First-principles data

Crystal  Symmetry  Theory  Remark  net magnetization [μ_B/atom]
Sn2VO4F  P2_1, No. 4  r²SCAN+rVV10  -  0.00
Mn8Co16Si7B  Fm-3m, No. 225  r2SCAN  -  1.22
TaNi9Ga2  P4/mmm, No. 123  r2SCAN  the magnetic order is undecided  0.07
ScAs3Se6  C2/m, No. 12  r²SCAN+rVV10  -  0.00
RaZrF6  Fm-3m, No. 225  r2SCAN  -  0.00
LaCu2InO5  Pc, No. 7  r2SCAN  -  0.00
WSe5  P-3  r²SCAN+rVV10  -  0.00
HfZn3  R-3m, No. 166  r2SCAN  -  0.00